DFT results

| crystal | symmetry | system | method | result |
|---|---|---|---|---|
| clean (100) surface of copper | - | N atom (bonded to O, and to 4 Cu of the surface) of intact adsorbed NO, coverage 0.99 per nm² | r²SCAN+rVV10 | length of the N–O bond 1.23 Å; closest N–Cu contact distance to the surface 2.06 Å; length of the longest bond from nitrogen to surface copper 2.07 Å; height above the topmost non-hydrogen atom of the adsorbate-free surface 1.1 Å |
| HfZrO4 | Pc | N on O's site next to Sr on Hf's site, polar orthorhombic phase, Hf and Zr in alternate (001) planes, charge -1, at a 4-fold site of O, C1 symmetry | HSE06 at r²SCAN's lattice | length of the defect's N-O bond 1.502 Å |